Calculated properties

At the LAK on r²SCAN geometries level, a Zn atom (bonded to 4 O at 1.91 to 2.15 Å) in indium zinc oxide (amorphous, 2 In per 1 Zn) (sample 1, generated by quenching, no defect introduced) (remark: such values missed their lab check; a learned potential made the glass) shows a ⁶⁷Zn NQCC (C_Q) of 25.8 MHz.

According to ωB97X-D3(BJ), gaseous GeH(SiH3) (name: hydrido(silyl)germanium) has a Ge(center)–H(ligand) distance of 1.587 Å, a Ge–Si distance of 2.428 Å and an angle subtended at Ge by H and Si of 88 deg.

According to harmonic transition-state theory on RPBE//rev-vdW-DF2, CH2N* -> HCN* + H* on RhSi(011) with the MnP structure, Si-terminated, in the b < a < c setting has a log10(kf/s⁻¹) at 200 °C of 1.4, a log10(kf/s⁻¹) at 300 °C of 3.3, a log10(kf/s⁻¹) at 400 °C of 4.6 and a common logarithm of the rate constant of the back reaction in s⁻¹ per site, at 300 °C and unit coverages of 7.8.

According to ωB97M-V/SMD//B3LYP-D4, Hf–N bond scission by HF(aq) in the Hf(OH)3-NH2 cluster model of an oxidized Hf nitride surface (3 additional explicit waters, etchant concentration 1 mol/L, via initial coordination of the entering group to the metal) (remark: this method missed its lab check; the metal has fewer neighbors than in many solids, so may react far more easily than its film; the metal may hold too few waters; ωB97M-V's barriers on metals are below measured ones) has a ΔG‡ at 25 °C (maximum rise in G from the reactants or any prior minimum) of 58.7 kJ/mol and a log10 of the reaction rate per bond in 1/s from the Eyring equation at 25 °C with 1 M etchant of 2.5.

At the r²SCAN+rVV10//rev-vdW-DF2 level, the elementary step CH2CNHC* + * → CH2CNC* + H* on Ni(111) (remark: not checked against measurements) shows an energy change of the surface reaction, each species adsorbed on its own of -0.09 eV.

At the r2SCAN level, Y on La's site in hexagonal La2O3 [P-3m1] (in its lowest form at each charge) (remark: one charge would lose its carrier to a band; not checked against measurements) shows a (0/-) CTL above the VBM of 4.32 eV, a pressure coefficient of the (0/-1) charge transition level with respect to the valence band edge of 16 meV/GPa and a pressure coefficient of the (0/-1) transition level relative to the conduction band, as depth below the CBM of -14 meV/GPa.

At the DD-RSH-CAM level, a nickel substitutional on tin in rutile tin(IV) oxide (remark: this method missed its lab check on levels) shows a zero-phonon energy for hole capture at a centre of charge -2 of 2.76 eV, a relaxation energy for hole capture in charge state -2 of 0.84 eV, a ⟨ħω⟩ (h⁺ capture, initial q = -2) of 76 meV, a lower bound on the HR factor for hole capture at charge -2 of 11.0, a classical barrier for nonradiative hole capture in charge state -2 of 1.10 eV and a vertical emission energy for radiative hole capture by the -2 state of 1.92 eV.

According to LDA, wurtzite Al0.75Sc0.25N:Hf with 6.25% cation-site substitution and 2.08% of cation sites vacant for charge compensation (zero stress, single Al32Sc12Hf3N48 SQS, lowest-energy unconstrained switching path found, 48 f.u. reversed) (remark: not checked against measurements) has a ferroelectric switching barrier of 45.9 meV per formula unit.

At the r²SCAN+rVV10 level, Lu-doped wurtzite GaN with Lu on 8.33% of cation sites (no applied stress, one SQS realization with cell contents Ga44Lu4N48) (remark: not checked against measurements) shows a static relative permittivity εr normal to c at constant strain of 9.82 and an ε∥(0) for E ∥ c at fixed strain of 11.11.

According to transition-state theory on RPBE//r²SCAN+rVV10, the reaction O-SiH2(NEt2)* + NH2 → O-SiH2(NEtCHMe)* + NH3 (hydrogen abstraction by a radical; following O-H* + SiH2(NEt2)2 → O-SiH2(NEt2)* + HNEt2; the grafted Si is bonded to one O of the surface) on α-cristobalite SiO2(101) with 4.9 single silanols per nm² (1.63 nm² cell) (remark: not checked against measurements; depends by tenths of an eV on whether the radical is hydrogen-bonded; depends on whether the radical takes a hydrogen bond) has a decadic logarithm of the rate of passage over the barrier (s⁻¹ per empty site) starting from gas at 1 Torr and 100 °C of 2.7, a decadic logarithm of the rate of passage over the barrier (s⁻¹ per empty site) starting from gas at 1 Torr and 200 °C of 2.9, a decadic logarithm of the rate of passage over the barrier (s⁻¹ per empty site) starting from gas at 1 Torr and 300 °C of 3.1 and a decadic logarithm of the rate of passage over the barrier (s⁻¹ per empty site) starting from gas at 1 Torr and 400 °C of 3.2.

At the HISS level, an interstitial O2 molecule in a-InGaO with In:Ga = 1:5 (site next to a void, relaxing at q = 0 to triplet O2 with no O–metal bonds) (remark: a learned potential made the glass; not checked against measurements, and a related check on crystals missed; one site in one model; includes a lasting rearrangement of the glass) shows a (0/2-) CTL below the CBM of 1.16 eV, a (0/-) CTL below the CBM of 1.41 eV and a (-/2-) CTL below the CBM of 0.92 eV.

According to r²SCAN+rVV10, the reaction Si-O + HCl → Si-Cl + H-O of one molecule with one Si-O bond in amorphous SiO2 network averaging 1/6 OH group per Si atom (model stoichiometry Si36O75H6) (product state for one 1.61 Å Si–O bond chosen for a low-energy transition state, attacked Si bonded to 4 O, leaving O bonded to 2 Si with a bond angle of 140°) (remark: the glass is a bond-switching model) has a net Bader charge of the silicon atom under attack of 3.20 e, a QTAIM charge of the leaving O atom of -1.46 e, a net atomic charge of the molecule's Cl from Bader analysis of -0.74 e and a Bader charge on the transferred H atom of 0.65 e.

At the r²SCAN+rVV10 level, the reaction Hacac → acac* + H* (by O-H scission; Hacac = acetylacetone (enol)) on amorphous WO3 with 4.1 OH per nm² (a model of tungsten's native oxide) (1.46 nm² cell) (remark: not checked against measurements; one patch of a glass that a learned potential made) shows an adsorbed-product state energy with respect to the isolated reactants of -1.33 eV.

At the r2SCAN level, the complex formed by an oxygen self-interstitial and an oxygen self-interstitial in monoclinic zirconium(IV) oxide (energetically preferred configuration in each charge state) (remark: not checked against measurements) shows an Ω_rel for q = +1 with EF at the valence-band maximum of 9.6 Å^3 and a relaxation volume in charge state +1 with the Fermi level at the conduction band minimum of 9.7 Å^3.

According to r2SCAN, polar orthorhombic HfO2 (space group 29) with a cation-site Sn fraction of 3.12% (no applied stress, one SQS realization with cell contents Hf31SnO64) (remark: not checked against measurements) has an a-axis length of 5.250 Å, a b of 5.029 Å and a lattice constant c of 5.061 Å.

At the r²SCAN+rVV10 level, the reaction MoOCl4 → MoOCl3* + Cl* on clean Ir(111) surface (1.02 nm² supercell) (remark: other bonds change too) shows an atoms-in-molecules (AIM) charge of the reacting Ir atom at the transition state of 0.14 e, an atoms-in-molecules (AIM) charge of the reacting Mo atom at the transition state of 1.90 e and an atoms-in-molecules (AIM) charge of the reacting Cl atom at the transition state of -0.43 e.

According to r²SCAN on HSE06 geometries, O on N's site in BN [F-43m] (charge 0, spin 1/2, about Td symmetry, nucleus: B with 3 N at 1.53 Å and 1 O at 1.65 Å, with the most spin, mean of 4 alike) (remark: this charge is never the stable one; may not be the lowest state of this charge; not fully relaxed; the cell is far too small for this state) has a nuclear quadrupole coupling constant of ¹¹B of 2.16 MHz and a N↑ − N↓ in the atom's Voronoi cell of 0.036 electrons.

At the optB88-vdW//rev-vdW-DF2 level, BN adsorbed on Ru/Si-terminated CsCl-type RuSi(110) (remark: the same calculation in rev-vdW-DF2 missed its lab check; the surface itself rearranges) shows a reaction energy to form it from the gases BH3, NH3 and H2 of -0.51 eV.

At the r2SCAN level, the Σ83 (119)[1-10] symmetric tilt grain boundary in diamond-cubic Ge (remark: not checked against measurements; a lower structure may exist; may depend on the cell's size) shows a separation energy of 1.81 J/m².

According to LDA, a 3-layer stack of H-MoTe2 in AbA BcB AbA stacking (stacking listed bottom to top, anions in uppercase) (remark: not checked against measurements) has a Δz between the facing atomic planes of layers 1 and 2 (bottom layer = 1) of 3.332 Å and a Δz between the facing atomic planes of layers 2 and 3 (bottom layer = 1) of 3.332 Å.

At the detailed balance with unit sticking on r²SCAN+rVV10//rev-vdW-DF2 level, CH3CH(CH3)NCH2 adsorbed on the Ni/Si-terminated NiSi(111) surface (remark: the same calculation in rev-vdW-DF2 missed its lab check on binding energies) shows a log₁₀ of the desorption rate coefficient in s⁻¹ at 200 °C of -10.6, a log₁₀ of the desorption rate coefficient in s⁻¹ at 300 °C of -5.5 and a log₁₀ of the desorption rate coefficient in s⁻¹ at 400 °C of -2.0.

At the rev-vdW-DF2 on r²SCAN+rVV10 geometries level, one Xe atom in BPSG (Si28B6P4O75 model, Si:B:P = 14:3:2) (lowest-energy interstitial site of one cell, centre 3.08 Å from the nearest pristine host atom, shortest contact with the host Xe···O 3.29 Å) (remark: not checked against measurements; the glass is a bond-switching model) shows an E_sol (vs. free gas, < 0 if bound) of -0.02 eV.

At the HSE06 (partly with r²SCAN force constants) + T-matrix and Boltzmann transport level, a fluorine substitutional on carbon in 3C-carborundum (q = +3, defect density 1×10²⁰ cm⁻³, without phonon-carrier scattering) (remark: the same calculation in r2SCAN missed its lab check on dopants that give free carriers; the defect's scattering is probably a little low; rough, as a distortion around the defect is nearly unstable) shows a κph at T = 200 K of 294 W/mK, a κph at T = 400 K of 184 W/mK and a κph at T = 600 K of 134 W/mK.

According to scalar-relativistic r²SCAN, an isolated neutral Ar–Rh atom pair (lowest-lying electronic state obtained) has a highest occupied orbital eigenvalue εH at 0.6 Å of -3.74 eV, a highest occupied orbital eigenvalue εH at 0.7 Å of -4.20 eV, a highest occupied orbital eigenvalue εH at 0.8 Å of -5.09 eV, a highest occupied orbital eigenvalue εH at 0.9 Å of -5.49 eV, a highest occupied orbital eigenvalue εH at 1 Å of -5.80 eV and a highest occupied orbital eigenvalue εH at 1.1 Å of -5.38 eV.

According to PBE0-D3(BJ)/SMD//B3LYP-D4 with no outer waters, the aqueous conversion of [VF3(H2O)3]⁻ (octahedral, quartet) to [VF3(H2O)2]⁻ (square pyramidal, quartet) (equation balanced using liquid H2O) (remark: not checked against measurements) has a ΔG° at 25 °C of 9.8 kJ/mol.

At the r2SCAN level, the Lu-rich antiphase boundary on (1 0 1) with displacement vector 1/2[1 -1 0] in L12 Al3Lu shows a circumradius of the largest empty Delaunay sphere through the nuclei of 2.10 Å.

At the a collision-limit estimate on CCSD(T)//PBE0-D3(BJ) level, the gas-phase reaction BiMe2I → BiMe2 + I (remark: not checked against measurements) shows a log10 of the upper limit to the high-pressure-limit rate constant (s⁻¹) at 200 °C of -8.1, a log10 of the upper limit to the high-pressure-limit rate constant (s⁻¹) at 300 °C of -3.9 and a log10 of the upper limit to the high-pressure-limit rate constant (s⁻¹) at 400 °C of -0.9.

At the r2SCAN level, a vacancy of In in bixbyite In2O3 [Ia-3] (on the In site with 6 O neighbours at a mean 2.19 Å, net spin 0 μB at charge -1 and 1 μB at charge -2, in a metastable form at charge -1) (remark: one charge is never the lowest (negative U); a lower electronic state was found; less sure for a partly filled level) shows a configuration coordinate displacement ΔQ for the -1/-2 transition of 1.25 amu^½ Å and a largest atomic displacement between the -1 and -2 charge states of 0.06 Å.

At the r2SCAN level, an additional C atom in a-TiSi (in one cell, at the highest saddle of the easiest endless path, with nearby atoms Si 1.89, Ti 1.99, Ti 2.00, Ti 2.08 Å away) (remark: a learned potential made the glass) shows a Bader effective charge of C of -1.94 e, an approximate volume change per added C atom of 9.1 Å^3 and a maximum host-atom displacement d_max (found for titanium) of 0.31 Å.

According to CCSD(T)//ωB97X-D3(BJ), Br-atom loss on electron ionization of gaseous WOBr3 (products: WOBr2⁺ + Br + 2 e⁻) (remark: not checked against measurements; some of this molecule's thresholds have a large triples correction) has a 0 K thermochemical threshold energy of 11.60 eV.

At the harmonic transition-state theory on r²SCAN+rVV10//rev-vdW-DF2 level, the reaction CN* → C* + N* on Si-terminated C54-TiSi2(111) (remark: the same calculation in rev-vdW-DF2 missed its lab check on barriers; the surface itself rearranges) shows a log10(kf/s⁻¹) at 200 °C of 2.3, a log10(kf/s⁻¹) at 300 °C of 4.2, a log10(kf/s⁻¹) at 400 °C of 5.6 and a common logarithm of the rate constant of the back reaction in s⁻¹ per site, at 300 °C and unit coverages of -7.5.

According to PBEsol, polar orthorhombic (Pca21) HfO2 with Al on 12.5% of the cation sites and compensating vacancies on 3.12% of the O sites, with the dopants filling adjacent cation planes in turn, normal to the polar phase's b axis (stress-free, Hf28Al4O62 cell, uniform polarization reversal with the polar and spacer layers swapping roles) (remark: the same calculation in r2SCAN+rVV10 missed its lab check; includes an atom's hop to another site; another path to the same state is lower; real films switch at far lower fields) has a forward intrinsic coercive field (maximum-slope estimate from the switching path) of 12.5 MV/cm and an ideal coercive field from the steepest point of the switching energy profile, backward of 11.6 MV/cm.